Simulation summary

Formula, Space group, Case, Functional, Remark, Result
VW2TaS8, P3m1, "neutral Vac(W) defect (site 1 of 2), 36-atom simulation cell", HSE06+D3(BJ), -, density of states N(E) averaged over approximately EF ± 0.4 eV 0.099 states/eV per atom; spin polarization ratio near the Fermi energy -15.32 %; largest atomic spin magnetic moment 1.173 Bohr magnetons
Ni2Ge (dinickel germanide), P6_3/mmc, -, MS-PBEl, -, density of states N(E) averaged over approximately EF ± 0.4 eV 0.559 states/eV per atom
Sr3La3ScSe8, R-3m, "neutral V(Se) defect (5-fold site), 30-atom simulation cell", WC, -, density of states N(E) averaged over approximately EF ± 0.4 eV 0.483 states/eV per atom
Hf3Zr3CoSb2, P-62m, "neutral Sb vacancy, 27-atom cell", DFT-PBEsol, -, density of states N(E) averaged over approximately EF ± 0.4 eV 0.950 states/eV per atom
TiNiSi, P-62m, "neutral V(Si) defect (next to 6 Ni and 3 Ti), 27-atom simulation cell", DFT-PBEsol, "doubtful: the average over energy may be far from the value at the Fermi level itself, and can even change the other way", density of states N(E) averaged over approximately EF ± 0.4 eV 0.696 states/eV per atom
ZrPtNi2Pd2, Imm2, -, HISS, -, density of states N(E) averaged over approximately EF ± 0.4 eV 0.486 states/eV per atom; VRH shear modulus G 80.43 GPa; Hill-averaged Young's modulus 213.8 GPa; highest Γ-point phonon frequency of the simulation cell 364.5 1/cm; isotropic Poisson ratio (VRH) 0.329; longitudinal wave velocity of the polycrystalline aggregate 5.141 km/s
Zr2TaSe6, P-1, "As(Se) defect (next to 2 Ta and 1 Zr), 1/24 substitution", SOGGA11, -, density of states N(E) averaged over approximately EF ± 0.4 eV 0.302 states/eV per atom
shandite Co3Sn2Se2, R-3m, -, DFT (LDA), -, density of states N(E) averaged over approximately EF ± 0.4 eV 0.852 states/eV per atom; spin polarization ratio near the Fermi energy -0.85 %; largest atomic spin magnetic moment 0.226 Bohr magnetons
SrCa3Ag4, Pmm2, "neutral Sr-on-Ca antisite (site 3 of 3), 32-atom cell", DFT (r2SCAN), -, density of states N(E) averaged over approximately EF ± 0.4 eV 0.534 states/eV per atom
P-Ti3AlC, -, "vanadium replacing Ti, 1/24 substitution", HISS, -, density of states N(E) averaged over approximately EF ± 0.4 eV 0.456 states/eV per atom
LaCuAuGe2, I-4m2, "neutral Au(La) defect, 25-atom simulation cell", vdW-DF-cx, -, density of states N(E) averaged over approximately EF ± 0.4 eV 0.323 states/eV per atom
LaY4Al5, P4/mmm, -, DFT (LDA), -, density of states N(E) averaged over approximately EF ± 0.4 eV 0.478 states/eV per atom
Lu2Pt, Pnma, "(010) surface, 9.2 Å thick", r2SCAN+SOC, -, density of states N(E) averaged over approximately EF ± 0.4 eV 0.819 states/eV per atom
4H(a)-tantalum diselenide, -, "W(Ta) defect (site 2 of 3), 1/16 substitution", rVV10, -, density of states N(E) averaged over approximately EF ± 0.4 eV 0.674 states/eV per atom
Ti5Pd, Cmmm, "W(Ti) defect (site 3 of 3), 10% W doping", PBEsol+SOC, -, density of states N(E) averaged over approximately EF ± 0.4 eV 1.237 states/eV per atom
Y3NiIn3Si2, P31m, "neutral Si(i) defect, 27-atom simulation cell", DFT-PBEsol, -, density of states N(E) averaged over approximately EF ± 0.4 eV 0.473 states/eV per atom
Zr8C5N3, R-3m, "P(C) defect (site 1 of 3), 10% P doping", DFT (LDA), -, density of states N(E) averaged over approximately EF ± 0.4 eV 0.255 states/eV per atom
Rh2AgSe4, I41/amd, "neutral Rh-on-Ag antisite, 28-atom cell", DFT (r2SCAN), -, density of states N(E) averaged over approximately EF ± 0.4 eV 0.479 states/eV per atom
inverse Heusler Mn2CoGe, F-43m, "Mo(Co) defect, 1/8 substitution", DFT-PBEsol, doubtful, density of states N(E) averaged over approximately EF ± 0.4 eV 0.759 states/eV per atom; spin polarization ratio near the Fermi energy 55.87 %; total spin moment per cell 21.02 Bohr magnetons; largest atomic spin magnetic moment 2.655 Bohr magnetons
BaPd8P2, C2/m, -, HISS, -, density of states N(E) averaged over approximately EF ± 0.4 eV 0.287 states/eV per atom
Ta3WSe8, Cm, -, HISS, -, density of states N(E) averaged over approximately EF ± 0.4 eV 0.281 states/eV per atom
Fe2TlS2, I4/mmm, "Co(Fe) defect, 1/10 substitution", MS0, -, density of states N(E) averaged over approximately EF ± 0.4 eV 0.518 states/eV per atom
Sn5Ge11, P1, -, DFT-PBEsol, -, density of states N(E) averaged over approximately EF ± 0.4 eV 0.113 states/eV per atom
Ti2WAgAl8, P4mm, -, DFT-PBEsol, -, density of states N(E) averaged over approximately EF ± 0.4 eV 0.567 states/eV per atom; spin polarization ratio near the Fermi energy 0.17 %; largest atomic spin magnetic moment 0.180 Bohr magnetons
Ti2InN, P63/mmc, "Cr substituting for Ti, 1 in 16", hybrid DFT (HSE06), -, density of states N(E) averaged over approximately EF ± 0.4 eV 0.394 states/eV per atom; spin polarization ratio near the Fermi energy 5.22 %; total spin moment per cell 1.708 Bohr magnetons; largest atomic spin magnetic moment 2.879 Bohr magnetons
In6GaN2As5, Cm, -, DFT (LDA), -, density of states N(E) averaged over approximately EF ± 0.4 eV 0.120 states/eV per atom
Ti2Sn2S5Se3, Cm, "neutral V(S) defect (site 3 of 4), 24-atom simulation cell", DFT-PBEsol, -, density of states N(E) averaged over approximately EF ± 0.4 eV 0.295 states/eV per atom
BaRh2B2, I4/mmm, "neutral B(i) defect, 25-atom simulation cell", DFT (r2SCAN), -, density of states N(E) averaged over approximately EF ± 0.4 eV 0.325 states/eV per atom
PtAuAg2, Pmm2, "Zn(Ag) defect (next to 6 Ag, 4 Au and 2 Pt), 1/16 substitution", N12, -, density of states N(E) averaged over approximately EF ± 0.4 eV 0.365 states/eV per atom
MoPd7Rh, Fmm2, -, DFT (r2SCAN), -, "density of states N(E) averaged over approximately EF ± 0.4 eV 0.936 states/eV per atom; energy of mixing ΔE_mix (reference states: MoPd8 and MoRh8, both in space group I4/mmm) 12.74 meV/atom"
Ti2TaAlC2, P-3m1, -, SOGGA11, -, density of states N(E) averaged over approximately EF ± 0.4 eV 0.349 states/eV per atom
YPdZn4, F-43m, -, DFT (LDA), -, density of states N(E) averaged over approximately EF ± 0.4 eV 0.549 states/eV per atom